Simulation summary

Task: estimate the SOGGA result for the (100) Hf2Te surface [C2/m] (22.6 Å film) (remark: doubtful: it includes the strain energy of another functional's geometry).
Answer: surface energy 0.96 J/m2

Q: What does HISS give for the (10-10) surface of Mg3La3Ir2Au [P-62m] (6.5 Å film) (remark: doubtful: it includes the strain energy of another functional's geometry)?
A: The surface energy is 0.98 J/m2.

Q: What does PET-OMat-S (machine-learned potential) give for the (010) surface of Pd2Ni3GeSi3 [Amm2] (16.1 Å film)?
A: The surface energy is 1.41 J/m2.

Q: What does r2SCAN+rVV10 give for the (100) La2Ni2Au surface [Cmmm] (7.8 Å film)?
A: The surface energy is 1.42 J/m2.

Task: estimate the DFT-LDA result for the (311) ScRh3 surface [Pm-3m] (7.0 Å film) (remark: doubtful: it includes the strain energy of another functional's geometry).
Answer: surface energy 2.72 J/m2

Task: estimate the DFT-LDA result for the (10-10) MoVC2 surface [P-3m1] (5.0 Å film).
Answer: surface energy 2.41 J/m2

Task: estimate the r2SCAN meta-GGA result for the (010) surface of ZrSb [Cmcm] (10.4 Å film).
Answer: surface energy 0.92 J/m2

Task: estimate the HSE06 hybrid DFT result for the (100) Fe4CoPt3 surface [I4/mmm] (3.8 Å film) (remark: doubtful: it includes the strain energy of another functional's geometry).
Answer: surface energy 1.93 J/m2

Task: estimate the vdW-DF2 result for the (010) surface of Mg2Si [Pnma] (4.2 Å film) (remark: doubtful: it includes the strain energy of another functional's geometry).
Answer: surface energy 0.58 J/m2

Q: What does DFT-LDA give for the (11-20) AlNbCN surface [P3m1] (4.8 Å film) (remark: doubtful: it includes the strain energy of another functional's geometry)?
A: The surface energy is 1.97 J/m2.

Task: estimate the r2SCAN meta-GGA result for the (101) surface of Y2Au2Sn [P42/mnm] (10.7 Å film).
Answer: surface energy 1.03 J/m2

Task: estimate the HSE06 hybrid DFT result for the (100) HfAg3 surface [P4/nmm] (4.8 Å film) (remark: doubtful: it includes the strain energy of another functional's geometry).
Answer: surface energy 1.33 J/m2

Q: What does r2SCAN meta-GGA give for the (001) surface of YBiO4 [P2/c] (8.2 Å film)?
A: The surface energy is 1.16 J/m2.

Q: What does DFT-LDA give for the (010) surface of SiC [Amm2] (15.7 Å film) (remark: doubtful: it includes the strain energy of another functional's geometry)?
A: The surface energy is 2.45 J/m2.
Experiment gives SiC (phase not stated) a mean surface energy of 2.8 J/m² (ceramic).

Q: What does HSE06 hybrid DFT give for the (001) SrBiAs surface [Cmcm] (6.5 Å film) (remark: doubtful: it includes the strain energy of another functional's geometry)?
A: The surface energy is 0.56 J/m2.

Task: estimate the PET-OMAD-S (machine-learned potential) result for the (110) TiAuZn2 surface [Fm-3m] (4.4 Å film).
Answer: surface energy 1.30 J/m2

Task: estimate the optB88-vdW result for the (001) VW2Si6 surface [C222] (12.9 Å film) (remark: doubtful: it includes the strain energy of another functional's geometry).
Answer: surface energy 2.16 J/m2

Task: estimate the HSE06 hybrid DFT result for the (010) YNb2O6 surface [C2/m] (7.6 Å film) (remark: doubtful: it includes the strain energy of another functional's geometry).
Answer: surface energy 0.82 J/m2

Task: estimate the DFT-LDA result for the (010) Y2PdGe surface [P21/m] (12.8 Å film) (remark: doubtful: it includes the strain energy of another functional's geometry).
Answer: surface energy 1.44 J/m2

Task: estimate the DFT (PBEsol) result for the (010) surface of BeZnTe2 [Pmc21] (7.1 Å film).
Answer: surface energy 0.35 J/m2

Task: estimate the HSE06 hybrid DFT result for the (110) MnRhTe surface [F-43m] (6.4 Å film) (remark: doubtful: it includes the strain energy of another functional's geometry).
Answer: surface energy 0.91 J/m2

Task: estimate the MACE-MPA-0 (machine-learned potential) result for the (110) Pt2Au surface [I4/mmm] (4.0 Å film).
Answer: surface energy 1.50 J/m2

Q: What does PET-OMAD-S (machine-learned potential) give for the (10-10) TiCu3Al2 surface [P63/mmc] (3.5 Å film)?
A: The surface energy is 1.92 J/m2.

Q: What does HISS give for the (001) Ti3Ga surface [Pmmn] (10.2 Å film) (remark: doubtful: it includes the strain energy of another functional's geometry)?
A: The surface energy is 2.16 J/m2.